crystal	symmetry	system	theory	remark	electronic DOS in a window of about ±0.2 eV centered on the Fermi energy [states/eV per atom]
HgSb2	I41/amd	(110) surface, 6.2 Å film	LDA	doubtful	0.716